Crystal & Case & Functional & Remark & Built-in potential V$_{bi}$ (n-type Schottky barrier at the top electrode minus that at the bottom, at D = 0) [V] \\
\hline
short-circuited Ir/PbTiO$_3$/Ir heterostructure (tetragonal P4mm film, all layers (001)-oriented) & 16 cation planes, lower termination TiO$_2$, upper termination PbO, face-centered cubic Ir epitaxially strained to the film, no intermixing, single domain & RPBE on r2SCAN+rVV10 geometries & not checked against measurements; carriers spilled into the film in r2SCAN+rVV10, so barriers and fields reflect a pinned band edge, not the interface; such voltages were far off in lab checks, mostly with the wrong sign & 0.73 \\